When the InAs/InAs$_{0.6875}$P$_{0.3125}$ heterojunction, pseudomorphic on GaSb(001) is calculated with HSE06 + SOC, the conduction-band offset (InAs$_{0.6875}$P$_{0.3125}$ minus InAs) is 0.145 eV, the valence-band offset (InAs minus InAs$_{0.6875}$P$_{0.3125}$) is 0.065 eV, the theoretical E$_{g}$(InAs) is 0.263 eV and the theoretical E$_{g}$(InAs$_{0.6875}$P$_{0.3125}$) is 0.472 eV.
We ran a dielectric-dependent hybrid + SOC on the PbZr$_{0.75}$Sn$_{0.25}$O$_{3}$/BiInO$_{3}$ heterojunction, pseudomorphic on PbZr$_{0.75}$Sn$_{0.25}$O$_{3}$(001) (remark: this method failed a lab check: barrier for electrons) and found that its conduction-band offset (BiInO$_{3}$ minus PbZr$_{0.75}$Sn$_{0.25}$O$_{3}$) is -0.170 eV.
When the MgTe/CdSe$_{0.5625}$Te$_{0.4375}$ heterojunction, pseudomorphic on CdSe$_{0.5625}$Te$_{0.4375}$(001) is calculated with HSE06 + SOC, the conduction-band offset (CdSe$_{0.5625}$Te$_{0.4375}$ minus MgTe) is -1.560 eV, the valence-band offset (MgTe minus CdSe$_{0.5625}$Te$_{0.4375}$) is -0.290 eV, the theoretical E$_{g}$(MgTe) is 3.021 eV and the theoretical E$_{g}$(CdSe$_{0.5625}$Te$_{0.4375}$) is 1.172 eV.
When the In$_{0.4375}$Al$_{0.5625}$As/In$_{0.875}$Al$_{0.125}$P heterojunction, pseudomorphic on InP(001) is calculated with HSE06 + SOC, the conduction-band offset (In$_{0.875}$Al$_{0.125}$P minus In$_{0.4375}$Al$_{0.5625}$As) is -0.144 eV, the valence-band offset (In$_{0.4375}$Al$_{0.5625}$As minus In$_{0.875}$Al$_{0.125}$P) is 0.189 eV, the theoretical E$_{g}$(In$_{0.4375}$Al$_{0.5625}$As) is 1.528 eV and the theoretical E$_{g}$(In$_{0.875}$Al$_{0.125}$P) is 1.573 eV.
We ran a dielectric-dependent hybrid + SOC on β-Al1.5In0.5O3/β-In0.25Ga1.75O3 on β-Al1.5In0.5O3(001) and found that its conduction-band offset (β-In$_{0.25}$Ga$_{1.75}$O$_{3}$ minus β-Al$_{1.5}$In$_{0.5}$O$_{3}$) is -0.947 eV, its theoretical E$_{g}$(β-Al$_{1.5}$In$_{0.5}$O$_{3}$) is 6.105 eV and its theoretical E$_{g}$(β-In$_{0.25}$Ga$_{1.75}$O$_{3}$) is 4.863 eV.
When the Si$_{0.90625}$Ge$_{0.09375}$/Si$_{0.53125}$Ge$_{0.46875}$ heterojunction, pseudomorphic on Si(110) is calculated with HSE06 + SOC, the conduction-band offset (Si$_{0.53125}$Ge$_{0.46875}$ minus Si$_{0.90625}$Ge$_{0.09375}$) is 0.083 eV, the valence-band offset (Si$_{0.90625}$Ge$_{0.09375}$ minus Si$_{0.53125}$Ge$_{0.46875}$) is -0.402 eV, the theoretical E$_{g}$(Si$_{0.90625}$Ge$_{0.09375}$) is 1.039 eV and the theoretical E$_{g}$(Si$_{0.53125}$Ge$_{0.46875}$) is 0.720 eV.
When the In$_{0.6875}$Al$_{0.3125}$As/InAs$_{0.3125}$P$_{0.6875}$ heterojunction, pseudomorphic on InP(001) is calculated with HSE06 + SOC, the conduction-band offset (InAs$_{0.3125}$P$_{0.6875}$ minus In$_{0.6875}$Al$_{0.3125}$As) is -0.117 eV, the valence-band offset (In$_{0.6875}$Al$_{0.3125}$As minus InAs$_{0.3125}$P$_{0.6875}$) is 0.134 eV, the theoretical E$_{g}$(In$_{0.6875}$Al$_{0.3125}$As) is 1.003 eV and the theoretical E$_{g}$(InAs$_{0.3125}$P$_{0.6875}$) is 1.020 eV.
When β-Al1.25In0.5Ga0.25O3/β-Al1.5In0.25Ga0.25O3 on β-Ga2O3(001) is calculated with a dielectric-dependent hybrid + SOC, the conduction-band offset (β-Al$_{1.5}$In$_{0.25}$Ga$_{0.25}$O$_{3}$ minus β-Al$_{1.25}$In$_{0.5}$Ga$_{0.25}$O$_{3}$) is 0.467 eV, the theoretical E$_{g}$(β-Al$_{1.25}$In$_{0.5}$Ga$_{0.25}$O$_{3}$) is 5.597 eV and the theoretical E$_{g}$(β-Al$_{1.5}$In$_{0.25}$Ga$_{0.25}$O$_{3}$) is 6.210 eV.
When the Si$_{0.25}$Ge$_{0.71875}$Sn$_{0.03125}$/Si$_{0.5}$Ge$_{0.5}$ heterojunction, pseudomorphic on Si$_{0.5}$Ge$_{0.5}$(001) is calculated with HSE06 + SOC, the conduction-band offset (Si$_{0.5}$Ge$_{0.5}$ minus Si$_{0.25}$Ge$_{0.71875}$Sn$_{0.03125}$) is -0.121 eV, the valence-band offset (Si$_{0.25}$Ge$_{0.71875}$Sn$_{0.03125}$ minus Si$_{0.5}$Ge$_{0.5}$) is 0.350 eV, the theoretical E$_{g}$(Si$_{0.25}$Ge$_{0.71875}$Sn$_{0.03125}$) is 0.739 eV and the theoretical E$_{g}$(Si$_{0.5}$Ge$_{0.5}$) is 0.968 eV.
When Al0.0625Ga0.9375N/In0.1875Al0.8125N on GaN(10−10) is calculated with HSE06 + SOC, the conduction-band offset (In$_{0.1875}$Al$_{0.8125}$N minus Al$_{0.0625}$Ga$_{0.9375}$N) is 0.158 eV, the theoretical E$_{g}$(Al$_{0.0625}$Ga$_{0.9375}$N) is 3.323 eV and the theoretical E$_{g}$(In$_{0.1875}$Al$_{0.8125}$N) is 3.589 eV.
We ran HSE06 + SOC on the In$_{0.5}$Ga$_{0.5}$Sb/In$_{0.375}$Al$_{0.625}$Sb heterojunction, pseudomorphic on In$_{0.5}$Ga$_{0.5}$Sb(001) and found that its conduction-band offset (In$_{0.375}$Al$_{0.625}$Sb minus In$_{0.5}$Ga$_{0.5}$Sb) is 0.688 eV, its valence-band offset (In$_{0.5}$Ga$_{0.5}$Sb minus In$_{0.375}$Al$_{0.625}$Sb) is 0.266 eV, its theoretical E$_{g}$(In$_{0.5}$Ga$_{0.5}$Sb) is 0.241 eV and its theoretical E$_{g}$(In$_{0.375}$Al$_{0.625}$Sb) is 1.195 eV.
We ran HSE06 + SOC on the In$_{0.9375}$Ga$_{0.0625}$P/In$_{0.5625}$Al$_{0.4375}$As heterojunction, pseudomorphic on InP(001) and found that its conduction-band offset (In$_{0.5625}$Al$_{0.4375}$As minus In$_{0.9375}$Ga$_{0.0625}$P) is 0.140 eV, its valence-band offset (In$_{0.9375}$Ga$_{0.0625}$P minus In$_{0.5625}$Al$_{0.4375}$As) is -0.211 eV, its theoretical E$_{g}$(In$_{0.9375}$Ga$_{0.0625}$P) is 1.365 eV and its theoretical E$_{g}$(In$_{0.5625}$Al$_{0.4375}$As) is 1.293 eV.
We ran a dielectric-dependent hybrid + SOC on the Ca$_{0.5}$Pb$_{0.5}$SnO$_{3}$/La$_{0.5}$Y$_{0.5}$GaO$_{3}$ heterojunction, pseudomorphic on SrTiO$_{3}$(001) (remark: this method failed a lab check: barrier for electrons) and found that its conduction-band offset (La$_{0.5}$Y$_{0.5}$GaO$_{3}$ minus Ca$_{0.5}$Pb$_{0.5}$SnO$_{3}$) is 1.260 eV.
We ran HSE06 + SOC on the GaAs$_{0.375}$P$_{0.625}$/Cd$_{0.5}$Mg$_{0.5}$S heterojunction, pseudomorphic on GaAs(110) (remark: this method failed a lab check: barrier for electrons) and found that its conduction-band offset (Cd$_{0.5}$Mg$_{0.5}$S minus GaAs$_{0.375}$P$_{0.625}$) is -0.287 eV.
When the In$_{0.75}$Ga$_{0.25}$P/In$_{0.0625}$Al$_{0.9375}$As$_{0.25}$P$_{0.75}$ heterojunction, pseudomorphic on GaAs(110) is calculated with HSE06 + SOC, the conduction-band offset (In$_{0.0625}$Al$_{0.9375}$As$_{0.25}$P$_{0.75}$ minus In$_{0.75}$Ga$_{0.25}$P) is -0.028 eV, the valence-band offset (In$_{0.75}$Ga$_{0.25}$P minus In$_{0.0625}$Al$_{0.9375}$As$_{0.25}$P$_{0.75}$) is 0.426 eV, the theoretical E$_{g}$(In$_{0.75}$Ga$_{0.25}$P) is 1.621 eV and the theoretical E$_{g}$(In$_{0.0625}$Al$_{0.9375}$As$_{0.25}$P$_{0.75}$) is 2.019 eV.
We ran HSE06 + SOC on In0.875Ga0.125As0.375P0.625/InP on InP(001) and found that its conduction-band offset (InP minus In$_{0.875}$Ga$_{0.125}$As$_{0.375}$P$_{0.625}$) is 0.193 eV, its valence-band offset (In$_{0.875}$Ga$_{0.125}$As$_{0.375}$P$_{0.625}$ minus InP) is 0.206 eV, its theoretical E$_{g}$(In$_{0.875}$Ga$_{0.125}$As$_{0.375}$P$_{0.625}$) is 0.985 eV and its theoretical E$_{g}$(InP) is 1.384 eV.
We ran HSE06 + SOC on InP/ZnS0.3125Te0.6875 on InP(110) (remark: this method failed a lab check: barrier for electrons) and found that its conduction-band offset (ZnS$_{0.3125}$Te$_{0.6875}$ minus InP) is 0.532 eV.
When the Al$_{0.875}$Ga$_{0.125}$As$_{0.875}$P$_{0.125}$/GaAs heterojunction, pseudomorphic on GaAs(001) is calculated with HSE06 + SOC, the conduction-band offset (GaAs minus Al$_{0.875}$Ga$_{0.125}$As$_{0.875}$P$_{0.125}$) is -0.103 eV, the valence-band offset (Al$_{0.875}$Ga$_{0.125}$As$_{0.875}$P$_{0.125}$ minus GaAs) is -0.557 eV, the theoretical E$_{g}$(Al$_{0.875}$Ga$_{0.125}$As$_{0.875}$P$_{0.125}$) is 1.964 eV and the theoretical E$_{g}$(GaAs) is 1.304 eV.
When the LaAl$_{0.5}$Lu$_{0.5}$O$_{3}$/PbSnO$_{3}$ heterojunction, pseudomorphic on PbSnO$_{3}$(001) is calculated with a dielectric-dependent hybrid + SOC (remark: this method failed a lab check: barrier for electrons), the conduction-band offset (PbSnO$_{3}$ minus LaAl$_{0.5}$Lu$_{0.5}$O$_{3}$) is -2.900 eV.
When the In$_{0.875}$Al$_{0.125}$As/Al$_{0.4375}$Ga$_{0.5625}$Sb heterojunction, pseudomorphic on InAs(001) is calculated with HSE06 + SOC, the conduction-band offset (Al$_{0.4375}$Ga$_{0.5625}$Sb minus In$_{0.875}$Al$_{0.125}$As) is 1.099 eV, the valence-band offset (In$_{0.875}$Al$_{0.125}$As minus Al$_{0.4375}$Ga$_{0.5625}$Sb) is -0.472 eV, the theoretical E$_{g}$(In$_{0.875}$Al$_{0.125}$As) is 0.487 eV and the theoretical E$_{g}$(Al$_{0.4375}$Ga$_{0.5625}$Sb) is 1.113 eV.
When the Zn$_{0.25}$Cd$_{0.75}$Te/CdTe heterojunction, pseudomorphic on Hg$_{0.4375}$Mg$_{0.5625}$Te(110) is calculated with HSE06 + SOC, the conduction-band offset (CdTe minus Zn$_{0.25}$Cd$_{0.75}$Te) is -0.017 eV, the valence-band offset (Zn$_{0.25}$Cd$_{0.75}$Te minus CdTe) is 0.000 eV, the theoretical E$_{g}$(Zn$_{0.25}$Cd$_{0.75}$Te) is 1.282 eV and the theoretical E$_{g}$(CdTe) is 1.266 eV.
We ran HSE06 + SOC on In0.25Ga0.75As/InP on InP(001) and found that its conduction-band offset (InP minus In$_{0.25}$Ga$_{0.75}$As) is 0.247 eV, its valence-band offset (In$_{0.25}$Ga$_{0.75}$As minus InP) is 0.528 eV, its theoretical E$_{g}$(In$_{0.25}$Ga$_{0.75}$As) is 0.609 eV and its theoretical E$_{g}$(InP) is 1.384 eV.
When the MgS$_{0.125}$Se$_{0.875}$/InP heterojunction, pseudomorphic on Ge$_{0.875}$Sn$_{0.125}$(110) is calculated with HSE06 + SOC (remark: this method failed a lab check: barrier for electrons), the conduction-band offset (InP minus MgS$_{0.125}$Se$_{0.875}$) is -0.628 eV.
When the β-Al$_{0.5}$In$_{0.25}$Ga$_{1.25}$O$_{3}$/β-AlIn$_{0.5}$Ga$_{0.5}$O$_{3}$ heterojunction, pseudomorphic on β-AlIn$_{0.5}$Ga$_{0.5}$O$_{3}$(001) is calculated with a dielectric-dependent hybrid + SOC, the conduction-band offset (β-AlIn$_{0.5}$Ga$_{0.5}$O$_{3}$ minus β-Al$_{0.5}$In$_{0.25}$Ga$_{1.25}$O$_{3}$) is -0.036 eV, the theoretical E$_{g}$(β-Al$_{0.5}$In$_{0.25}$Ga$_{1.25}$O$_{3}$) is 5.037 eV and the theoretical E$_{g}$(β-AlIn$_{0.5}$Ga$_{0.5}$O$_{3}$) is 5.130 eV.
We ran HSE06 + SOC on the In$_{0.1875}$Al$_{0.8125}$As$_{0.0625}$Sb$_{0.9375}$/Al$_{0.6875}$Ga$_{0.3125}$Sb heterojunction, pseudomorphic on In$_{0.125}$Al$_{0.875}$Sb(110) and found that its conduction-band offset (Al$_{0.6875}$Ga$_{0.3125}$Sb minus In$_{0.1875}$Al$_{0.8125}$As$_{0.0625}$Sb$_{0.9375}$) is -0.163 eV, its valence-band offset (In$_{0.1875}$Al$_{0.8125}$As$_{0.0625}$Sb$_{0.9375}$ minus Al$_{0.6875}$Ga$_{0.3125}$Sb) is -0.110 eV, its theoretical E$_{g}$(In$_{0.1875}$Al$_{0.8125}$As$_{0.0625}$Sb$_{0.9375}$) is 1.486 eV and its theoretical E$_{g}$(Al$_{0.6875}$Ga$_{0.3125}$Sb) is 1.214 eV.
We ran a dielectric-dependent hybrid + SOC on the Na$_{0.5}$Ag$_{0.5}$NbO$_{3}$/K$_{0.5}$Na$_{0.5}$SbO$_{3}$ heterojunction, pseudomorphic on Na$_{0.5}$Ag$_{0.5}$NbO$_{3}$(001) (remark: this method failed a lab check: barrier for electrons) and found that its conduction-band offset (K$_{0.5}$Na$_{0.5}$SbO$_{3}$ minus Na$_{0.5}$Ag$_{0.5}$NbO$_{3}$) is -1.292 eV.
We ran HSE06 + SOC on the In$_{0.9375}$Al$_{0.0625}$As$_{0.5}$P$_{0.5}$/InAs$_{0.375}$P$_{0.625}$ heterojunction, pseudomorphic on InAs$_{0.375}$P$_{0.625}$(001) and found that its conduction-band offset (InAs$_{0.375}$P$_{0.625}$ minus In$_{0.9375}$Al$_{0.0625}$As$_{0.5}$P$_{0.5}$) is -0.028 eV, its valence-band offset (In$_{0.9375}$Al$_{0.0625}$As$_{0.5}$P$_{0.5}$ minus InAs$_{0.375}$P$_{0.625}$) is 0.016 eV, its theoretical E$_{g}$(In$_{0.9375}$Al$_{0.0625}$As$_{0.5}$P$_{0.5}$) is 0.952 eV and its theoretical E$_{g}$(InAs$_{0.375}$P$_{0.625}$) is 0.940 eV.
We ran a dielectric-dependent hybrid + SOC on β-Ga2O3/β-AlGaO3 on β-Al0.75Ga1.25O3(−201) and found that its conduction-band offset (β-AlGaO$_{3}$ minus β-Ga$_{2}$O$_{3}$) is 0.859 eV, its theoretical E$_{g}$(β-Ga$_{2}$O$_{3}$) is 5.210 eV and its theoretical E$_{g}$(β-AlGaO$_{3}$) is 6.275 eV.
When the Ge$_{0.96875}$Sn$_{0.03125}$/Si$_{0.34375}$Ge$_{0.65625}$ heterojunction, pseudomorphic on Ge(001) is calculated with HSE06 + SOC, the conduction-band offset (Si$_{0.34375}$Ge$_{0.65625}$ minus Ge$_{0.96875}$Sn$_{0.03125}$) is -0.145 eV, the valence-band offset (Ge$_{0.96875}$Sn$_{0.03125}$ minus Si$_{0.34375}$Ge$_{0.65625}$) is 0.269 eV, the theoretical E$_{g}$(Ge$_{0.96875}$Sn$_{0.03125}$) is 0.614 eV and the theoretical E$_{g}$(Si$_{0.34375}$Ge$_{0.65625}$) is 0.737 eV.
When the In$_{0.875}$Al$_{0.125}$P/In$_{0.5}$Ga$_{0.5}$As heterojunction, pseudomorphic on InP(001) is calculated with HSE06 + SOC, the conduction-band offset (In$_{0.5}$Ga$_{0.5}$As minus In$_{0.875}$Al$_{0.125}$P) is -0.458 eV, the valence-band offset (In$_{0.875}$Al$_{0.125}$P minus In$_{0.5}$Ga$_{0.5}$As) is -0.463 eV, the theoretical E$_{g}$(In$_{0.875}$Al$_{0.125}$P) is 1.573 eV and the theoretical E$_{g}$(In$_{0.5}$Ga$_{0.5}$As) is 0.652 eV.
We ran HSE06 + SOC on the In$_{0.125}$Ga$_{0.875}$As$_{0.375}$Sb$_{0.625}$/Al$_{0.3125}$Ga$_{0.6875}$As$_{0.1875}$Sb$_{0.8125}$ heterojunction, pseudomorphic on InP(001) and found that its conduction-band offset (Al$_{0.3125}$Ga$_{0.6875}$As$_{0.1875}$Sb$_{0.8125}$ minus In$_{0.125}$Ga$_{0.875}$As$_{0.375}$Sb$_{0.625}$) is 0.468 eV, its valence-band offset (In$_{0.125}$Ga$_{0.875}$As$_{0.375}$Sb$_{0.625}$ minus Al$_{0.3125}$Ga$_{0.6875}$As$_{0.1875}$Sb$_{0.8125}$) is 0.019 eV, its theoretical E$_{g}$(In$_{0.125}$Ga$_{0.875}$As$_{0.375}$Sb$_{0.625}$) is 0.531 eV and its theoretical E$_{g}$(Al$_{0.3125}$Ga$_{0.6875}$As$_{0.1875}$Sb$_{0.8125}$) is 1.018 eV.
We ran HSE06 + SOC on Zn0.375Cd0.1875Mg0.4375Se/Zn0.8125Mg0.1875Se0.8125Te0.1875 on GaAs(001) and found that its conduction-band offset (Zn$_{0.8125}$Mg$_{0.1875}$Se$_{0.8125}$Te$_{0.1875}$ minus Zn$_{0.375}$Cd$_{0.1875}$Mg$_{0.4375}$Se) is 0.188 eV, its valence-band offset (Zn$_{0.375}$Cd$_{0.1875}$Mg$_{0.4375}$Se minus Zn$_{0.8125}$Mg$_{0.1875}$Se$_{0.8125}$Te$_{0.1875}$) is -0.524 eV, its theoretical E$_{g}$(Zn$_{0.375}$Cd$_{0.1875}$Mg$_{0.4375}$Se) is 2.515 eV and its theoretical E$_{g}$(Zn$_{0.8125}$Mg$_{0.1875}$Se$_{0.8125}$Te$_{0.1875}$) is 2.179 eV.